GGA-PBEsol run on 4H-SiC, copper-on-carbon substitution, 4H phase, k-type C position, uncharged defect, 3 unpaired e⁻ (remark: its small supercell probably lowers the symmetry; from a small supercell, whose images affect the defect strongly) finished: minimum principal value of the onsite force-constant tensor Φ_ii of the copper atom = 17.5 eV/Å², on-site IFC of Cu (intermediate axis) = 17.7 eV/Å², on-site IFC of Cu (stiffest axis) = 17.8 eV/Å²